We ran r2SCAN on 3C-AlN (+2% uniaxial strain parallel to [001]) and found that its minimum optical phonon frequency ω_min at the Γ point (imaginary modes negative) is 652.5 cm-1, its one-third of the trace of the high-frequency dielectric tensor is 4.270, its mean long-wavelength refractive index is 2.066 and its birefringence (n_e − n_o) is -0.002. Experimentally, unstrained AlN (wurtzite, P63mc) has a refractive index of 2.15 (300 K, infrared). Experimentally, unstrained AlN (zinc blende, F-43m) has an electronic permittivity of 4.2.
When ScSi2TaO8 [I-4m2] ((110) in-plane biaxial strain of +1.5%, no out-of-plane cell relaxation) is calculated with PBEsol, the minimum optical phonon frequency ω_min at the Γ point (imaginary modes negative) is 153.6 cm-1, the one-third of the trace of the high-frequency dielectric tensor is 4.440 and the mean long-wavelength refractive index is 2.107.
We ran PBEsol on rutile TiO2 [P42/mnm] (+1.5% biaxial strain in the (001) plane) (remark: doubtful) and found that its minimum optical phonon frequency ω_min at the Γ point (imaginary modes negative) is 49.77 cm-1.
When Ta2MoN3 [P-6m2] is calculated with SevenNet-l3i5 (machine-learned potential), the minimum optical phonon frequency ω_min at the Γ point (imaginary modes negative) is 83.81 cm-1.
We ran PET-OMAD-S (machine-learned potential) on ordered In0.75Al0.25 [P4/mmm] and found that its minimum optical phonon frequency ω_min at the Γ point (imaginary modes negative) is 31.28 cm-1.
When Nb3W3Co6Ag [Cm] is calculated with PET-OMat-S (machine-learned potential), the minimum optical phonon frequency ω_min at the Γ point (imaginary modes negative) is 68.59 cm-1.
We ran r2SCAN+rVV10 on Ti2ZnSn [Pmmm] and found that its minimum optical phonon frequency ω_min at the Γ point (imaginary modes negative) is 116.7 cm-1.
When cubic Laves phase LaNi2 (+1% (111) biaxial strain) is calculated with PBE, the minimum optical phonon frequency ω_min at the Γ point (imaginary modes negative) is 93.61 cm-1.
When fluorite-type CoSi2 [Fm-3m] (-0.8% biaxial strain in the (110) plane) is calculated with LDA, the minimum optical phonon frequency ω_min at the Γ point (imaginary modes negative) is 344.6 cm-1.
We ran PET-OMat-S (machine-learned potential) on LaSbAl2O6 [R3] and found that its minimum optical phonon frequency ω_min at the Γ point (imaginary modes negative) is -55.12 cm-1.
When Pb2ZrSnO6 [I4mm] is calculated with LDA, the minimum optical phonon frequency ω_min at the Γ point (imaginary modes negative) is -90.46 cm-1.
When t-ZrO2 is calculated with PBE, the minimum optical phonon frequency ω_min at the Γ point (imaginary modes negative) is 73.14 cm-1 and the one-third of the trace of the high-frequency dielectric tensor is 5.486. In experiments on it, the electronic permittivity is 4.9 (tetragonal, orientation average).